Within r2SCAN shifted to the HSE06 gap, CuLa2S4 in P2_1/c, no. 14 is found to have a long-wavelength index of refraction of 2.67, an electronic contribution to the dielectric constant of 7.12, a refractive index at 589 nm of 2.90, an optical birefringence (λ → ∞) of 0.045, an optical birefringence at 589 nm of 0.061 and a direct-transition absorption onset at α = 1 × 10⁴ cm⁻¹ of 2.68 eV.

Within r2SCAN+rVV10 shifted to the HSE06 gap, Cs3AsO3 in P2_13, no. 198 is found to have a long-wavelength index of refraction of 1.81, an electronic contribution to the dielectric constant of 3.27, a refractive index at 589 nm of 1.85, an Abbe number of 25, a direct-transition absorption onset at α = 1 × 10⁴ cm⁻¹ of 4.51 eV and a calculated optical absorption onset relative to Eg of 0.14 eV.

Within r2SCAN shifted to the HSE06 gap, BaPdO3 in P63mc is found to have a long-wavelength index of refraction of 2.30, an electronic contribution to the dielectric constant of 5.30, a refractive index at 589 nm of 2.41, an optical birefringence (λ → ∞) of 0.283, an optical birefringence at 589 nm of 0.319 and an Abbe number of 15.

Within r2SCAN shifted to the HSE06 gap + spin-orbit coupling, Pb2GeS4 in P2_1/c, no. 14 is found to have a long-wavelength index of refraction of 2.80, an electronic contribution to the dielectric constant of 7.81, a refractive index at 589 nm of 3.11, an optical birefringence (λ → ∞) of 0.163, an optical birefringence at 589 nm of 0.248 and a direct-transition absorption onset at α = 1 × 10⁴ cm⁻¹ of 2.63 eV.

Within r2SCAN shifted to the HSE06 gap, ScPtF7 in P2_1/c, no. 14 is found to have a long-wavelength index of refraction of 1.70, an electronic contribution to the dielectric constant of 2.87, a refractive index at 589 nm of 1.72, an optical birefringence (λ → ∞) of 0.015, an optical birefringence at 589 nm of 0.016 and an Abbe number of 41.

Bi2(CO3)3 in I213 was studied in r2SCAN shifted to the HSE06 gap, where its long-wavelength index of refraction equals 1.83, its electronic contribution to the dielectric constant equals 3.35, its refractive index at 589 nm equals 1.87, its Abbe number equals 29, its direct-transition absorption onset at α = 1 × 10⁴ cm⁻¹ equals 5.26 eV and its calculated optical absorption onset relative to Eg equals 0.09 eV.

Within r2SCAN+U shifted to the HSE06 gap, Al4Cr2O9 in P-3c1 is found to have a long-wavelength index of refraction of 1.89, an electronic contribution to the dielectric constant of 3.56, a refractive index at 589 nm of 1.91, an optical birefringence (λ → ∞) of 0.008, an optical birefringence at 589 nm of 0.008 and an Abbe number of 47.

Within r2SCAN+U shifted to the HSE06 gap, K2UBr4Cl2 in C2/m is found to have a long-wavelength index of refraction of 1.73, an electronic contribution to the dielectric constant of 2.98, a refractive index at 589 nm of 1.76, an optical birefringence (λ → ∞) of 0.035, an optical birefringence at 589 nm of 0.041 and an Abbe number of 28.

LaMnInS3 in P21/m was studied in r2SCAN+rVV10 shifted to the HSE06 gap, where its long-wavelength index of refraction equals 2.67, its electronic contribution to the dielectric constant equals 7.15, its refractive index at 589 nm equals 2.96, its optical birefringence (λ → ∞) equals 0.079, its optical birefringence at 589 nm equals 0.118 and its direct-transition absorption onset at α = 1 × 10⁴ cm⁻¹ equals 2.60 eV.

Cs2CaCu2Cl6 in C2/m was studied in r2SCAN+rVV10 shifted to the HSE06 gap, where its long-wavelength index of refraction equals 1.73, its electronic contribution to the dielectric constant equals 2.99, its refractive index at 589 nm equals 1.76, its optical birefringence (λ → ∞) equals 0.026, its optical birefringence at 589 nm equals 0.025 and its Abbe number equals 36.

Within r2SCAN shifted to the HSE06 gap, BaPoB2O6 in R-3, no. 148 is found to have a long-wavelength index of refraction of 1.90, an electronic contribution to the dielectric constant of 3.61, a refractive index at 589 nm of 1.94, an optical birefringence (λ → ∞) of 0.089, an optical birefringence at 589 nm of 0.102 and an Abbe number of 29.

Tb3CeK4S8 in R-3m, no. 166 was studied in r2SCAN+rVV10 shifted to the HSE06 gap, where its long-wavelength index of refraction equals 2.01, its electronic contribution to the dielectric constant equals 4.04, its refractive index at 589 nm equals 2.06, its optical birefringence (λ → ∞) equals 0.090, its optical birefringence at 589 nm equals 0.103 and its Abbe number equals 26.

Within r2SCAN+rVV10 shifted to the HSE06 gap, C15H12ClN3O4 in Cc, no. 9 is found to have a long-wavelength index of refraction of 1.91, an electronic contribution to the dielectric constant of 3.63, a refractive index at 589 nm of 2.02, an optical birefringence (λ → ∞) of 0.591, an optical birefringence at 589 nm of 0.739 and an Abbe number of 8.3.

Within r2SCAN shifted to the HSE06 gap, NbTaO5 in Cc, no. 9 is found to have a long-wavelength index of refraction of 2.18, an electronic contribution to the dielectric constant of 4.74, a refractive index at 589 nm of 2.24, an optical birefringence (λ → ∞) of 0.184, an optical birefringence at 589 nm of 0.209 and an Abbe number of 25.

LiICl6 in C2/m, no. 12 was studied in r2SCAN shifted to the HSE06 gap + spin-orbit coupling, where its long-wavelength index of refraction equals 2.33, its electronic contribution to the dielectric constant equals 5.41, its refractive index at 589 nm equals 2.61, its optical birefringence (λ → ∞) equals 0.072, its optical birefringence at 589 nm equals 0.076 and its Abbe number equals 4.2.

HgKBr2Cl in P2_1/m, no. 11 was studied in r2SCAN+rVV10 shifted to the HSE06 gap, where its long-wavelength index of refraction equals 1.87, its electronic contribution to the dielectric constant equals 3.49, its refractive index at 589 nm equals 1.92, its optical birefringence (λ → ∞) equals 0.158, its optical birefringence at 589 nm equals 0.175 and its Abbe number equals 20.

Within r2SCAN+rVV10 shifted to the HSE06 gap, Ca2PbMgTe4 in P2/m is found to have a long-wavelength index of refraction of 2.86, an electronic contribution to the dielectric constant of 8.19, a refractive index at 589 nm of 3.21, an optical birefringence (λ → ∞) of 0.059, an optical birefringence at 589 nm of 0.108 and a direct-transition absorption onset at α = 1 × 10⁴ cm⁻¹ of 2.79 eV.

Within r2SCAN+U+rVV10 shifted to the HSE06 gap, Ga2MnCl8 in C2/m, no. 12 is found to have a long-wavelength index of refraction of 1.74, an electronic contribution to the dielectric constant of 3.04, a refractive index at 589 nm of 1.77, an optical birefringence (λ → ∞) of 0.059, an optical birefringence at 589 nm of 0.063 and an Abbe number of 41.

NiLaBaTe3 in Cmcm, no. 63 was studied in r2SCAN+rVV10 shifted to the HSE06 gap, where its long-wavelength index of refraction equals 2.88, its electronic contribution to the dielectric constant equals 8.30, its refractive index at 589 nm equals 3.06, its optical birefringence (λ → ∞) equals 0.223, its optical birefringence at 589 nm equals 0.323 and its direct-transition absorption onset at α = 1 × 10⁴ cm⁻¹ equals 1.27 eV.

Sr5W3O14 in Cc was studied in r2SCAN shifted to the HSE06 gap, where its long-wavelength index of refraction equals 2.04, its electronic contribution to the dielectric constant equals 4.17, its refractive index at 589 nm equals 2.10, its optical birefringence (λ → ∞) equals 0.066, its optical birefringence at 589 nm equals 0.075 and its Abbe number equals 25.

Within r2SCAN+rVV10 shifted to the HSE06 gap, AgSnAsSe3 in P21/m is found to have a long-wavelength index of refraction of 4.27, an electronic contribution to the dielectric constant of 18.3, a refractive index at 589 nm of 5.25, an optical birefringence (λ → ∞) of 1.065, an optical birefringence at 589 nm of 1.651 and a direct-transition absorption onset at α = 1 × 10⁴ cm⁻¹ of 1.03 eV.

C8H13NO3 in P-1, no. 2 was studied in r2SCAN+rVV10 shifted to the HSE06 gap, where its long-wavelength index of refraction equals 1.63, its electronic contribution to the dielectric constant equals 2.64, its refractive index at 589 nm equals 1.64, its optical birefringence (λ → ∞) equals 0.156, its optical birefringence at 589 nm equals 0.171 and its Abbe number equals 52.

C7H5ClN4O in P2_1/c, no. 14 was studied in r2SCAN+rVV10 shifted to the HSE06 gap, where its long-wavelength index of refraction equals 1.80, its electronic contribution to the dielectric constant equals 3.24, its refractive index at 589 nm equals 1.85, its optical birefringence (λ → ∞) equals 0.296, its optical birefringence at 589 nm equals 0.333 and its Abbe number equals 23.

MoTaTiO6 in P-31c, no. 163 was studied in r2SCAN+U shifted to the HSE06 gap, where its long-wavelength index of refraction equals 2.41, its electronic contribution to the dielectric constant equals 5.79, its refractive index at 589 nm equals 2.60, its optical birefringence (λ → ∞) equals 0.147, its optical birefringence at 589 nm equals 0.175 and its direct-transition absorption onset at α = 1 × 10⁴ cm⁻¹ equals 2.45 eV.

cobalt dioxide in C2/m, no. 12 was studied in r2SCAN+U shifted to the HSE06 gap, where its long-wavelength index of refraction equals 2.89, its electronic contribution to the dielectric constant equals 8.37, its refractive index at 589 nm equals 3.47, its optical birefringence (λ → ∞) equals 0.124, its optical birefringence at 589 nm equals 0.333 and its direct-transition absorption onset at α = 1 × 10⁴ cm⁻¹ equals 2.33 eV.

NaBi3O10P2 in P1, no. 1 was studied in r2SCAN shifted to the HSE06 gap + spin-orbit coupling, where its long-wavelength index of refraction equals 2.00, its electronic contribution to the dielectric constant equals 4.00, its refractive index at 589 nm equals 2.06, its optical birefringence (λ → ∞) equals 0.060, its optical birefringence at 589 nm equals 0.068 and its Abbe number equals 24.

Within r2SCAN+rVV10 shifted to the HSE06 gap, NaCs2AsCl6 in Fm-3m, no. 225 is found to have a long-wavelength index of refraction of 1.90, an electronic contribution to the dielectric constant of 3.60, a refractive index at 589 nm of 1.96, an Abbe number of 19, a direct-transition absorption onset at α = 1 × 10⁴ cm⁻¹ of 4.14 eV and a calculated optical absorption onset relative to Eg of 0.20 eV.

Within r2SCAN+rVV10 shifted to the HSE06 gap, C14H12ClN5 in P-1, no. 2 is found to have a long-wavelength index of refraction of 1.81, an electronic contribution to the dielectric constant of 3.28, a refractive index at 589 nm of 1.87, an optical birefringence (λ → ∞) of 0.171, an optical birefringence at 589 nm of 0.188 and an Abbe number of 20.

NbRb2Br5Cl in I4mm, no. 107 was studied in r2SCAN+rVV10 shifted to the HSE06 gap, where its long-wavelength index of refraction equals 1.94, its electronic contribution to the dielectric constant equals 3.78, its refractive index at 589 nm equals 2.03, its optical birefringence (λ → ∞) equals 0.057, its optical birefringence at 589 nm equals 0.079 and its direct-transition absorption onset at α = 1 × 10⁴ cm⁻¹ equals 1.80 eV.

HfCrAgS4 in Imma, no. 74 was studied in r2SCAN shifted to the HSE06 gap, where its long-wavelength index of refraction equals 2.87, its electronic contribution to the dielectric constant equals 8.26, its refractive index at 589 nm equals 3.36, its optical birefringence (λ → ∞) equals 0.046, its optical birefringence at 589 nm equals 0.162 and its direct-transition absorption onset at α = 1 × 10⁴ cm⁻¹ equals 1.75 eV.

NbTiRbO5 in Pnma, no. 62 was studied in r2SCAN shifted to the HSE06 gap, where its long-wavelength index of refraction equals 2.01, its electronic contribution to the dielectric constant equals 4.05, its refractive index at 589 nm equals 2.07, its optical birefringence (λ → ∞) equals 0.092, its optical birefringence at 589 nm equals 0.101 and its Abbe number equals 26.

GaPSe4 in P222, no. 16 was studied in r2SCAN+rVV10 shifted to the HSE06 gap, where its long-wavelength index of refraction equals 2.43, its electronic contribution to the dielectric constant equals 5.90, its refractive index at 589 nm equals 2.60, its optical birefringence (λ → ∞) equals 0.167, its optical birefringence at 589 nm equals 0.173 and its direct-transition absorption onset at α = 1 × 10⁴ cm⁻¹ equals 2.73 eV.